First-principles data

## ordered Mg0.875Zn0.125O (space group Cmmm, orthorhombic)
DFT-r2SCAN results
average lattice thermal conductivity at room temperature: 22.34 W/(m·K)
average lattice thermal conductivity of the isotopically pure crystal at room temperature: 23.36 W/(m·K)

## B2BaO7Sb2 (space group R32, rhombohedral)
DD-PBE0 results
calculated band gap: 4.30 eV

## TaTiMoS6 (tantalum titanium molybdenum sulfide) (space group P3m1, trigonal)
r2SCAN+D3(BJ) results
atomic volume: 18.7 Å³ per atom

## CsScC2S6 (space group R-3)
DFT-PBEsol results
C13: 17.59 GPa
C33: 34.68 GPa
C44: 5.16 GPa
Poisson's ratio (Voigt–Reuss–Hill average): 0.343
polycrystalline P-wave velocity: 3.751 km/s
shear sound speed (polycrystalline): 1.833 km/s